Simulation summary

Q: What does DFT-r2SCAN give for a Ga dangling bond (backed by three As) near the interface of HfO2 on GaAs(110) (1.0 Å into the GaAs from interface 1, the upper (110) face of GaAs against HfO2, total charge 0, reaction: Ga• + HF → Ga-F + H) (remark: one path at one site in one model; the released atom ends up bonded, not free; an end point may not be fully relaxed; more than one step, with one saddle converged; the path dips below its start; only H's modes are counted; not checked against measurements)?
A: The zero-point correction to the forward barrier (with hydrogen) is -0.130 eV, the zero-point correction to the forward barrier (with deuterium) is -0.092 eV, the zero-point correction to the reverse barrier (with hydrogen) is -0.061 eV, the zero-point correction to the reverse barrier (with deuterium) is -0.043 eV, the zero-point correction to the reaction energy (with hydrogen) is -0.068 eV and the zero-point correction to the reaction energy (with deuterium) is -0.048 eV.

Task: estimate the DFT-r2SCAN result for an In atom (bonded to 5 O; 3.00 Å from the defect) at an O vacancy with one H 3.7 Å away (charge -1; as H on metal; the missing O was bonded to 4 In; the metals nearest to the vacant site are Ga at 1.7 Å, In at 1.7 Å, In at 1.8 Å, In at 3.2 Å and Zn at 3.6 Å) in amorphous In-Ga-Zn-O (In:Ga:Zn = 4:1:1) (remark: not checked against measurements; a learned potential made the glass; it may ionize in a larger cell; metals trap two of the electrons, and in HSE06 such forms are almost never as stable as charge +1; without the cell's charged background, about 0.2 eV higher per unit of positive charge; with the core hole its sign may differ).
Answer: initial-state In 1s binding-energy shift (relative to its element's mean in the defect-free film) 0.15 eV and initial-state In 1s binding-energy shift (relative to the same atom without the defect) -0.24 eV

Task: estimate the DD-RSH-CAM result for an argon interstitial defect (Arᵢ) in ordered Ga₀.₅Al₀.₅Sb (space group P-4m2, No. 115) (atomically ordered alloy) (remark: a lower state may be missing; this method missed its lab check).
Answer: only stable charge 0.00 e

Task: estimate the transition-state theory on RPBE with r2SCAN+rVV10's prefactor result for one adsorbed Bi atom on an Ta(110) substrate (remark: the same calculation in r2SCAN+rVV10 missed its lab check on barriers).
Answer: rate per path of hopping in the easiest direction (25 °C) 2.1e+06 s⁻¹, rate per path of hopping in the easiest direction (100 °C) 3e+07 s⁻¹, rate per path of hopping in the easiest direction (250 °C) 6.3e+08 s⁻¹ and rate per path of hopping in the easiest direction (400 °C) 3.4e+09 s⁻¹

Task: estimate the PBEsol on HSE06 geometries result for gold at a substitutional site (AuC) in C (space group Fd-3m, No. 227) (charge +1, spin 1, about C3v symmetry, nucleus: C with 4 C at 1.52 to 1.55 Å, 3.89 Å from the atom with the most spin, mean of 3 alike).
Answer: isotropic ¹³C hyperfine coupling a 8.77 MHz, axial ¹³C hyperfine coupling b (A∥ = a + 2b) 1.39 MHz and net spin on the atom (in its Voronoi cell) 0.021 electrons

Task: estimate the transition-state theory on HSE06-D3(BJ)//r2SCAN+rVV10 result for the reaction O-Sn(iPr)(NMe2)2* + H2O → O-Sn(iPr)(NMe2)(OH)* + HNMe2 (co-reactant's ligand exchange; following O-H* + Sn(iPr)(NMe2)3 → O-Sn(iPr)(NMe2)2* + HNMe2; the grafted Sn is bonded to one O of the surface) on α-cristobalite SiO₂(101) surface with 4.9 single silanol groups/nm² (cell area 1.63 nm²) (remark: r2SCAN+rVV10 missed its lab check on barriers; the products lie above the transition state).
Answer: log10 of the rate of crossing the barrier in s⁻¹ (from the gas at 1 Torr, per free site, 400 °C) 4.7, log10 of the rate constant of crossing the barrier in s⁻¹ (from the adsorbed state, 100 °C) 10.1, log10 of the rate constant of crossing the barrier in s⁻¹ (from the adsorbed state, 200 °C) 10.5, log10 of the rate constant of crossing the barrier in s⁻¹ (from the adsorbed state, 300 °C) 10.8 and log10 of the rate constant of crossing the barrier in s⁻¹ (from the adsorbed state, 400 °C) 11.0

Task: estimate the DFT-r2SCAN result for an iron interstitial defect (Feᵢ) in GaN (μ_tot(q = +2) = 4 μB, μ_tot(q = +1) = 3 μB) (remark: the carrier changes its orbital on the way; a real capture probably passes through an excited state; such barriers missed their lab check, and real ones can be far lower).
Answer: Marcus capture barrier (electron capture at charge +2) 0.08 eV, classical capture barrier from the configuration-coordinate curves (hole capture at charge +1) 0.26 eV and Marcus capture barrier (hole capture at charge +1) 0.09 eV

Task: estimate the result of a mean-field microkinetic model on optB88-vdW//rev-vdW-DF2 (worse than guessing on published processes) for Ir thermal ALD on Ir(100) with Ir(C₂H₄)₂(acac) as precursor, O₃ as first co-reactant and H₂ as second co-reactant (doses: 10 Pa for 2 s then 100 Pa for 10 s then 100 Pa for 10 s, with 5 s purges, acac: acetylacetonate) (remark: this model missed its lab check; the precursor already loosens a ligand as it lands; the model has no sink for the precursor's carbon, so any that stays limits growth; no sign that the precursor is stable; near this end, the outcome rests on a by-product's vapour pressure, which is very unsure; near this end, etching may be this functional's error).
Answer: highest temperature of the ALD window (scanned from 50 to 400 °C) 375 °C

Q: What does LC-ωPBE-D3(BJ)/SMD//B3LYP-D4 give for Si-O bond breaking by F⁻(aq) in SiO₂ modeled as a Si(OSiH₃)₂F-OSiH₃ cluster (associative pathway, 3 additional explicit waters, etchant concentration 1 mol/L) (remark: this method missed its lab check; rough, as its top isn't a saddle)?
A: The log10 of the Eyring rate per bond in s⁻¹ (25 °C, 1 mol/L of etchant) is -1.7.

Q: What does DFT-PBEsol give for Ag diffusion along the (11-21)[1-100] symmetric tilt grain boundary in hcp Ru (remark: the same calculation in r2SCAN missed its lab check)?
A: The energy of the substitutional Ag above the most stable state of Ag there is 0.00 eV and the energy of the pair of substitutional Ag and a vacancy on Ru sites above the most stable state of Ag there is 1.70 eV.

Q: What does DFT-r2SCAN give for a lutetium atom occupying a hafnium lattice site paired with a silicon atom occupying a hafnium lattice site (LuHf–SiHf) in monoclinic HfO₂ (space group P2₁/c, No. 14) (defect charge of -1)?
A: The Bader charge of O (one atom 3.1 Å from the defect's centre) is -1.30 e, the Bader charge of O (one atom 3.4 Å from the defect's centre) is -1.37 e, the Bader charge of O (one atom 3.7 Å from the defect's centre) is -1.31 e, the Bader charge of O (one atom 3.8 Å from the defect's centre) is -1.37 e, the Bader charge of Hf (one atom 3.8 Å from the defect's centre) is 2.64 e and the Bader charge of O (one atom 3.9 Å from the defect's centre) is -1.30 e.

Task: estimate the rev-vdW-DF2//r2SCAN+rVV10 result for the reaction 1/2 N2(g) → N(surface) on Rh(111) + 12.1 N/nm² (adsorbed on the bare surface) (0.75 nm² supercell) (remark: r2SCAN+rVV10 missed its lab check; a rebuilt layer, which a real surface needn't reach; r2SCAN+rVV10's magnetism here may be an artefact).
Answer: mean reaction energy (from zero up to this coverage) 0.33 eV and mean reaction energy (from 8.0 per nm² up to this coverage) 0.99 eV